First-principles data

Crystal; Symmetry; System; Method; Remark; Result
rutile-phase TiO₂ containing 2 Bi in place of Ti and 1 vacant O site per 16 formula units; -; lowest in energy of the arrangements tried, relaxed to σij = 0, Cm space group; DD-PBE0 on r²SCAN+rVV10 geometries; "not checked against measurements; the rutile cell can't hold a distortion that may lower it"; calculated E_gap 2.9 eV
Chevrel phase LuMo₆S₈; -; r2SCAN-relaxed structure; HSE06; -; "ballistic conductance per unit area across the (0001) plane 0.254 ×10¹⁵ S/m²; ballistic conductance per unit area across the (101̄0) plane 0.0904 ×10¹⁵ S/m²; ballistic conductance per unit area across the (112̄0) plane 0.0909 ×10¹⁵ S/m²; ballistic conductance per unit area across the (101̄1) plane 0.166 ×10¹⁵ S/m²"
Si; -; silicon vacancy adjacent to an interstitial hydrogen atom (v_Si–Hᵢ), trigonal C_3v center, charge q = -1; r2SCAN; the ground state's spin is unsure; "H-Si bond distance at the defect in the 64-site cell with one k-point 1.494 Å; net integrated spin magnetization 2 μB"
CaCu5; P6/mmm; averaged over orientations, single crystal with fully diffuse surfaces; PBEsol + a Boltzmann size-effect model; "not checked against measurements; its bulk resistivity comes from a calculation that missed its lab check"; "electrical resistivity at T = 295 K for a square cross-section interconnect line with 5 nm width 25.6 μΩ-cm; electrical resistivity at T = 295 K for a square cross-section interconnect line with 10 nm width 15.5 μΩ-cm; electrical resistivity at T = 295 K for a square cross-section interconnect line with 20 nm width 10.4 μΩ-cm; electrical resistivity at T = 295 K for a square cross-section interconnect line with 50 nm width 7.26 μΩ-cm"
Ca-alloyed SrTiO₃ perovskite with 4 Ca on the Sr sublattice per 8 formula units; -; one quasi-random cell, (001) film at +3% biaxial strain, space group Pm; LDA; "not checked against measurements; for one orientation of the dopants"; average biaxial stress (+ tensile, − compressive) 5.9 GPa
TS of the protolysis NbBr₅(g) + HCOOH(g) → Nb(HCOO)Br₄(g) + HBr(g); -; singlet reaction channel; ωB97X-D3(BJ); -; "magnitude of ν_imag 27 cm⁻¹; sum of Hirshfeld charges on the atoms of the first reactant 0.10 e"
V_O near the a-SiO₂/a-InGaZnO₄ interface, model 2; -; 2-coordinated site (all Si) in amorphous SiO₂, 4.4 Å away from interface 2; HSE06; "one site in one model; this method missed its lab check"; effective correlation energy U_eff at charge state +1 -2.22 eV
elementary step MoCl₅* + Si* ⟶ MoCl₄* + SiCl* on Si-precovered Mo(110) at 10.7 Si per nm²; -; simulation cell of 1.12 nm² in the surface plane; harmonic transition-state theory on rev-vdW-DF2; "this method missed its lab check on clean surfaces' barriers; an adsorbed state may be short-lived; it may split as it lands; the saddle has no imaginary mode on a rigid slab; the barrier may be too low, as DFT didn't follow the whole path; DFT didn't follow the whole path; may be too fast, as any rise to the separated fragments isn't counted"; "lg(kf/s⁻¹) at 200 °C, site-normalised, unit coverages 7.4; lg(kf/s⁻¹) at 300 °C, site-normalised, unit coverages 8.1; lg(kf/s⁻¹) at 400 °C, site-normalised, unit coverages 8.6"